AgIBr (space group P1̄, triclinic) by r²SCAN, for the best-conducting or the mean polarisation -> energy of the lowest-lying plasmon mode for the most conducting or the mean polarization 2.98 eV
YBiTe (space group P4/nmm, tetragonal) by PBEsol -> formation enthalpy -1.07 eV atom⁻¹
TaW (space group Pm-3m) by r2SCAN -> V/N 16.8 Å³ per atom
Mg₅Pd₈Pt₁₁ (space group P4/mmm, tetragonal) by r2SCAN -> hyperbolic bandwidth 0.00 eV, CIELAB chroma C*ab 4, CIELAB L* 84, CIELAB a* 2, colour coordinate b* 3, minimum plasma frequency over polarization directions 2.44 eV
Tc₂SeS₃ (space group P1̄, triclinic) by r2SCAN -> computed direct band gap 1.20 eV
ZrNb2 (space group I4/mmm) by r2SCAN -> V/N 19.7 Å³ per atom
Re₃N (space group P6̄m2, hexagonal) by r2SCAN -> magnetic moment 0.00 μB per atom
Ba₂NiTiO₅ (space group P4/mmm, tetragonal) by the Bethe-Salpeter equation (on r²SCAN's bands) -> BSE binding energy of the lowest singlet exciton 0.682 eV, offset above S1 of the lowest singlet exciton that is not optically dark 682 meV, exciton singlet–triplet splitting 619.6 meV
Ba₃CaP₂Cl₂ (space group Cm, monoclinic) by r²SCAN+rVV10 -> magnetic moment 0.00 μB per atom
ThPtGe (space group P6₃mc, hexagonal) by PBEsol, harmonic -> PBEsol frequency of the lowest zone-center optical mode (imaginary given as negative) 74 cm-1, highest Γ-point phonon frequency without LO-TO splitting (PBEsol) 217 cm-1, lowest phonon frequency at cell-doubling q-points (PBEsol, negative if imaginary) 38 cm-1, largest imaginary phonon frequency from PBEsol (shown as negative, 0 if none) 0 cm-1, PBEsol highest phonon frequency ω_max 237 cm-1, mean vibrational frequency calculated with the PBEsol functional 118 cm-1
BaRuHgGe (space group P4/nmm, tetragonal) by PBEsol -> density 8.25 g cm⁻³, electronic DOS g(EF) 0.44 per eV per atom
Bi2Cl (space group C2/m) by r²SCAN+D4 -> max ν_NQR(²⁰⁹Bi) 272.0 MHz
K2Ge(IO3)6 (space group P3) by r2SCAN -> electronic contribution to the dielectric constant 3.13, minimum optical phonon frequency at q = 0 49 cm-1, highest phonon frequency at Γ with the non-analytical term correction 860 cm-1, average polar-mode frequency ⟨ω⟩ 109 cm-1
Rb6O2Te (space group P-31m) by HSE06 -> computed direct band gap 1.93 eV
Ca(OH)I (space group C2/m) by r²SCAN+rVV10 -> V/N 20.6 Å³ per atom
NaLiBe2F6 (space group Pbca) by r2SCAN -> magnetic moment 0.00 μB per atom
Li₃Th(CN₂)₃(N₃) (space group R3̄m, rhombohedral) by r2SCAN -> maximum phonon frequency ω_max at the Gamma point (no NAC) 2133 cm-1, position of the strongest Raman peak between 120 and 400 cm⁻¹ 354 cm-1, Raman efficiency of the most intense line between 120 and 400 cm⁻¹ 177.7 10⁻⁹ per cm and steradian, total Raman scattering efficiency in the 120–400 cm⁻¹ range (excluding LO modes) 234.0 10⁻⁹ per cm and steradian, fraction of the full spectrum's integrated Raman intensity due to the strongest line from 120 to 400 cm⁻¹ 16 %
Mg2Ir3Si (space group P63/mmc) by r2SCAN -> formation enthalpy -0.56 eV atom⁻¹
β1-NiZn (space group P4/mmm, tetragonal) by r2SCAN -> magnetic moment 0.00 μB per atom
HgAl₂O₄ (space group Fd3̄m, cubic) by a calculation of effective masses (r²SCAN on HSE06's structure, without spin-orbit coupling) -> splitting between the spin-up and spin-down valence band maxima 0.00 eV
Cs₂Rb₃AgSb₂ (space group R3̄m, rhombohedral), element: Rb by r²SCAN+rVV10 -> vdW-corrected r2SCAN ω_min over optical modes at Γ and cell-doubling modes 15 cm-1
VBO₄ (space group I4̄, tetragonal) by r2SCAN -> electronic contribution to the dielectric constant 3.43, minimum optical phonon frequency at q = 0 117 cm-1, highest phonon frequency at Γ with the non-analytical term correction 1128 cm-1
Na5TaSi2O9 (space group P4mm) by r2SCAN -> formation enthalpy -2.50 eV atom⁻¹
LaScGeH (space group I4/mmm) by phonons alone in PBEsol, at 300 K -> electron MFP at 300 K 8.1 nm